Calculated properties

Formula, Space group, Theory, Enthalpy of formation [eV/atom]
KAgTeCl6, P312, r2SCAN+rVV10, -1.09